Calculated properties

When the etch step (*N)2SiF2 + HF(g) + NH3(g) → (*N)SiF3 + *NH + NH3(g) (HF breaking the Si-N back bond, with NH3 as the proton's relay; once the site has reacted with 1 HF; the site also has a dative bond to *NH2) on OH/NH-terminated β-Si3N4(0001) (6.0 OH/nm², 6.0 NH/nm²) (cell area 1.50 nm²) is calculated with transition-state theory on HSE06-D3(BJ)//r2SCAN+rVV10 (remark: r2SCAN+rVV10 missed its lab check on barriers; a higher saddle may lie on the way; a lower adsorbed state, with the proton already passed, may exist; a lower path may exist; a proton is already shared or passed in the adsorbed state; the saddle covers only a later part of the step; the surface is metastable, as it has a lower form), the log10(k/s⁻¹) for barrier crossing from the adsorbed state at 25 °C is -17.0, the log10(k/s⁻¹) for barrier crossing from the adsorbed state at 250 °C is -4.3 and the log10(k/s⁻¹) for barrier crossing from the adsorbed state at 600 °C is 2.5.
We ran transition-state theory on r2SCAN+rVV10 on the reaction TiCl4 → TiCl3* + Cl* at a full inhibitor layer of acetic acid (bound by AcOH → C2H3O2* + ½ H2; 5.6 per nm²), less one molecule per cell, on clean TiN (100) facet (1.78 nm² periodic slab, gas held at 10 Pa) (remark: not checked against measurements; from a constrained structure, not a true saddle; with estimated vibrations) and found that its Arrhenius activation energy for reaction from the adsorbed state (250 °C) is 0.49 eV, its log10 of the forward prefactor in s⁻¹ at 250 °C, with the adsorbed state as the initial state is 13.1, its decadic logarithm of the rate coefficient in s⁻¹ for reaction out of the adsorbed state at 250 °C is 8.3, its log10 of the backward rate constant (s⁻¹) at 250 °C is 11.1 and its log10 of the forward rate per site in s⁻¹ at 250 °C, ignoring the reverse reaction is 4.2.